Calculated properties

## trigonal PtTiS₃Se in No. 156
HSE06+D3(BJ) results
density of states within about 0.2 eV of the Fermi level: 0.374 states/eV per atom
spin polarisation near the Fermi level: 65.01 %
largest spin moment on one atom: 0.220 μB

## tetragonal WIn₃Te₂ in No. 139
r2SCAN-L results
computed band gap: 0.00 eV